Calculated properties

Ag2Ga2Te3Se in C2 was studied in r²SCAN and r²SCAN+rVV10, where its refractive index for light polarized along the b axis equals 3.062, its refractive index n for polarisation along θ = 23° from z, φ = 180° from x equals 3.069 and its refractive index n for polarisation along θ = 67° from z, φ = 0° from x equals 3.082.

Holes in the valence band of Ti3La2O9 in C2/m was studied in r²SCAN + SOC, where its thermoelectric power (TEP) at 300 K with doping of 1e+18 per cubic centimetre equals 724 uV/K, its thermoelectric power (TEP) at 300 K with doping of 1e+19 per cubic centimetre equals 526 uV/K, its thermoelectric power (TEP) at 300 K with doping of 1e+20 per cubic centimetre equals 327 uV/K and its thermoelectric power (TEP) at 300 K with doping of 1e+21 per cubic centimetre equals 132 uV/K.

Within r²SCAN + SOC, conduction electrons in Sr2Sn(Se4)(OH)6·6H2O in P-1 (remark: The undoped crystal's own electrons and holes change the coefficient by 10 μV/K or more up to 10¹⁹ per cm³ at 900 K, and the second set's often at heavier doping and lower temperature too. Those values hang on the gap, and on giving electrons and holes the same relaxation time. r2SCAN usually makes a gap too narrow. HSE06 gives these bands a gap of 1.45 eV) is found to have a max. power factor/τ (T = 300 K) of 8.7 ×10¹⁰ W/(m K² s), a max. power factor/τ (T = 600 K) of 19 ×10¹⁰ W/(m K² s) and a max. power factor/τ (T = 900 K) of 28 ×10¹⁰ W/(m K² s).

Within r²SCAN + SOC, holes in the valence band of InCuY2S4 in Cmcm (remark: The undoped crystal's own electrons and holes change the coefficient by 10 μV/K or more up to 10¹⁸ per cm³ at 900 K, and the second set's often at heavier doping and lower temperature too. Those values hang on the gap, and on giving electrons and holes the same relaxation time. r2SCAN usually makes a gap too narrow. HSE06 gives these bands a gap of 1.35 eV) is found to have a peak relaxation-time-normalized power factor at 300 K with S at least 100 μV K⁻¹ in absolute value of 3.6 ×10¹⁰ W/(m K² s) and a peak relaxation-time-normalized power factor at 600 K with S at least 100 μV K⁻¹ in absolute value of 11 ×10¹⁰ W/(m K² s).

VMn2O5 in C2/c (calculated at 600 K) was studied in r²SCAN+U, where its κL equals 2.2 W/mK, its κ_lat without phonon-isotope scattering equals 2.2 W/mK, its κL at 100 nm grain size equals 2.0 W/mK, its lattice thermal diffusivity equals 0.71 mm²/s, its CV/V equals 3.10 MJ/(m³ K) and its anharmonic phonon line width in % of frequency (heat-capacity-weighted average) equals 7.5.

LaCuMgSe3 in P21/m was studied in r²SCAN, where its mean phonon frequency ⟨ω⟩ for La atoms equals 104 cm^-1, its mean phonon frequency ⟨ω⟩ for Cu atoms equals 122 cm^-1, its mean phonon frequency ⟨ω⟩ for Mg atoms equals 195 cm^-1 and its mean phonon frequency ⟨ω⟩ for Se atoms equals 135 cm^-1.

GaInSr2O5 in Cmc21 was studied in r²SCAN, where its r.m.s. amplitude of vibration of strontium parallel to the a axis at 298 K equals 0.071 Å, its root-mean-square displacement of strontium atoms along b at 298 K equals 0.074 Å, its root-mean-square displacement of strontium along the c axis at 298 K equals 0.091 Å, its r.m.s. amplitude of vibration of indium parallel to the a axis at 298 K equals 0.059 Å, its root-mean-square displacement of indium atoms along b at 298 K equals 0.074 Å and its root-mean-square displacement of indium along the c axis at 298 K equals 0.070 Å.

Within r²SCAN + SOC, conduction electrons in SnCdCu2Se2S2 in C2 (remark: The undoped crystal's own electrons and holes change the coefficient by 10 μV/K or more up to 10¹⁸ per cm³ at 600 K and up to 10¹⁹ at 900 K, and the second set's often at heavier doping and lower temperature too. Those values hang on the gap, and on giving electrons and holes the same relaxation time. r2SCAN usually makes a gap too narrow. HSE06 gives these bands a gap of 0.83 eV) is found to have a thermoelectric power (TEP) at 900 K with doping of 1e+18 per cubic centimetre of -66 uV/K, a thermoelectric power (TEP) at 900 K with doping of 1e+19 per cubic centimetre of -94 uV/K and a thermoelectric power (TEP) at 900 K with doping of 1e+20 per cubic centimetre of -92 uV/K.

Within r²SCAN, Nb2Sr2O7 in Cmcm is found to have a ΔEf of -3.2 eV/atom.

Within r²SCAN + SOC, NbSe2Br2 in C2/m (remark: The undoped crystal's own electrons and holes change the coefficient by 10 μV/K or more up to 10¹⁹ per cm³ at 900 K, and the second set's often at heavier doping and lower temperature too. Those values, of which some even have their sign reversed, hang on the gap, and on giving electrons and holes the same relaxation time. r2SCAN usually makes a gap too narrow. HSE06 gives these bands a gap of 1.73 eV) is found to have a thermopower of the undoped material at 600 K assuming DOS-proportional scattering of -370 uV/K and a thermopower of the undoped material at 900 K assuming DOS-proportional scattering of -385 uV/K.

SrCl2·2H2O in C2/c was studied in HSE06, where its ε_inf equals 2.67, its refraction index equals 1.63, its birefringence magnitude equals 0.066, its optical reflectivity at photon energies below Eg equals 0.058 and its electronic polarizability equals 10.0 Å³ per formula unit. Experiment gives it a refractive index of 1.594 (at 589 nm).

Within r²SCAN+U and HSE06, alpha-PbO2-type MnF2 is found to have a static εr of 8.

Within r²SCAN, Ca3GeN in Pm-3m is found to have a per-axis rms displacement of Ca atoms from equilibrium at 0 K of 0.055 Å, a per-axis rms displacement of Ge atoms from equilibrium at 0 K of 0.051 Å and a per-axis rms displacement of N atoms from equilibrium at 0 K of 0.059 Å.

ilmenite-type MnNiO3 was studied in r²SCAN+U, where its phonon cut-off frequency ν_max equals 711 cm^-1, its highest long-wavelength LO phonon frequency ωLO equals 687 cm^-1, its first moment of the normalized phonon density of states equals 412 cm^-1, its first-moment Debye temperature equals 791 K, its largest gap in the phonon spectrum equals 28 cm^-1 and its ZPVE equals 76.7 meV/atom.

BiSb3Te6 in Cm was studied in r²SCAN+rVV10 and r²SCAN (remark: signs depend on the cell's orientation), where its piezoelectric charge constant (d11) equals -2.6 pC/N, its piezoelectric charge constant (d12) equals 0.8 pC/N, its piezoelectric charge constant (d13) equals -0.2 pC/N, its piezoelectric charge constant (d15) equals 0.2 pC/N, its piezoelectric charge constant (d24) equals -7.3 pC/N and its piezoelectric charge constant (d26) equals -5.4 pC/N.

SrNi3C4O12 in R32 (calculated at 300 K) was studied in r²SCAN+U, where its lattice thermal conductivity along the a axis within a single 100 nm grain equals 2.3 W/mK, its intragrain lattice thermal conductivity along b for a grain size of 100 nm equals 2.3 W/mK and its κL along c in a single 100 nm grain equals 2.4 W/mK.